Simulation summary

Formula & Space group & System & Method & Remark & Result \\
\hline
ordered Ta₀.₅Nb₀.₅CoP & No. 31 & - & SOGGA11 & - & mean density of states in a window of roughly ±0.4 eV centred on EF 0.729 states/eV per atom; energy of mixing ΔE_mix (reference states: TaCoP and NbCoP, both in space group Pnma) -2.494 meV per atom \\
TlGdSe₂ & No. 166 & (112̄0) surface, 8.3 Å slab & PET-OMat-S (machine-learned potential) & - & surface energy γ 0.5 J/m^2 \\
In₆Cu₇ & No. 166 & - & DFT (r2SCAN) & - & mean density of states in a window of roughly ±0.4 eV centred on EF 0.287 states/eV per atom \\
GaCdAsS & No. 160 & (112̄0) surface, 8.1 Å slab & DFT (r2SCAN) & - & surface energy γ 0.5 J/m^2 \\
ordered GaSe₀.₃₇₅S₀.₆₂₅ & No. 8 & - & r2SCAN+D3(BJ) & - & mean bond length at the Se site for 3-fold coordination 2.437 Å; mean bond length at the S site for 3-fold coordination 2.338 Å \\
SnHfSrRaO₆ & No. 216 & K_{Ra}, on 1 of 4 sublattice sites & DFT (r2SCAN) & - & lattice parameter along the a axis 8.264 Å; average distance from the dopant site to its 12 nearest neighbors 2.938 Å; change in average atomic volume -0.673 % \\
Mo₂TaTi₂ & No. 166 & (0001) surface, 4.6 Å slab & SCAN+rVV10 & - & surface energy γ 2.5 J/m^2 \\
Ca₉TeSe₂C₉ & No. 189 & - & rSCAN & - & E_form -0.8 eV per atom \\
FeHf₄ & - & (100) film, thickness: approx. 12 Å & DFT (r2SCAN) & - & net spin moment 0.1 μB per atom \\
In₃Pt₇ & No. 2 & Au_{Pt} (site 1 of 4), on 1 of 21 sublattice sites & DFT-PBEsol & - & mean density of states in a window of roughly ±0.4 eV centred on EF 0.503 states/eV per atom \\
L12 CuAu₃ & - & Ga_{Cu}, on 1 of 8 sublattice sites & PET-MAD-S 1.6 (machine-learned potential) & - & substitutional energy -0.1 eV \\
NaBGeO4 & I-4 & (100) surface, 4.8 Å film & LAK & - & IP 6.1 eV \\
Al₃CuNi₂ & No. 123 & (110) surface, 4.1 Å slab & DFT (r2SCAN) & - & average nearest-neighbor distance 2.447 Å; slab thickness between the outermost nuclei 2.121 Å; minimum interatomic distance 2.422 Å \\
HfZrSn & Pnma & (100) surface, 11.7 Å film & GAM & - & mean density of states in a window of roughly ±0.2 eV centred on EF 1.157 states/eV per atom \\
ordered CaMg₅Al₁.₅Ga₀.₅ & No. 5 & - & HSE03 & - & calculated energy gap 0.0 eV \\
ZrIn₂Cl₆ & No. 12 & - & SOGGA & doubtful: it includes the strain energy of another functional's geometry & E_form -1.4 eV per atom \\
LaCa₅N₄ & No. 12 & - & DFT-PBEsol & - & E_form -0.9 eV per atom \\
ordered PtS₀.₆Se₁.₂Te₀.₂ & No. 156 & - & vdW-DF2 & - & mean density of states in a window of roughly ±0.4 eV centred on EF 0.269 states/eV per atom \\
9R Li & No. 166 & (0001) surface, 5.0 Å slab & DFT-PBEsol & - & mean density of states in a window of roughly ±0.2 eV centred on EF 0.541 states/eV per atom \\
Nb₄BSi & No. 124 & vanadium substituting for Nb, on 1 of 16 sublattice sites & DFT (r2SCAN) & - & lattice parameter along the a axis 5.971 Å; unit-cell parameter c 4.983 Å; change in average atomic volume -1.270 % \\
ordered Hf₀.₅Zr₀.₅Sb₀.₅As₀.₅ & No. 187 & neutral V_{Hf}, calculated in a cell of 32 atoms & DFT-PBEsol & - & mean density of states in a window of roughly ±0.4 eV centred on EF 0.441 states/eV per atom \\
Y2Rh2Zn & C2/c & (010) surface, 10.6 Å film & DFT-PBEsol & - & mean density of states in a window of roughly ±0.2 eV centred on EF 0.601 states/eV per atom \\
Na₃Ba₃As₂Bi & - & (10-10) film, ~7 Å thick, indexed on the ordered crystal's axes & DFT-PBEsol & - & lattice parameter along the a axis 4.853 Å; cell length b 8.172 Å; average nearest-neighbor distance 3.040 Å; thickness d from the bottommost to the topmost atom 5.992 Å \\
BiAs₃Se₆ & No. 11 & (010) surface, 7.7 Å slab & hybrid DFT (HSE06) & - & IP 5.6 eV \\